compound, space group, system, method, remark, result
C12Br8N4S2, "C2/m, No. 12", constrained to the C12Cl8N4S2 lattice, rVV10, doubtful: the gap is so narrow that the bands may be crossed or inverted, calculated smallest direct gap 0.105 eV
Hf2PdO, Cmcm, -, BEEF-vdW, -, calculated band gap 0.00 eV
GaAl3P4, Pmm2, -, GAM, without LO-TO splitting, highest zone-center phonon 438 cm⁻¹
CdLiBN2, "I-4m2, No. 119", constrained to the LiMgBN2 lattice, AM05+U, -, electron effective mass 0.49 electron masses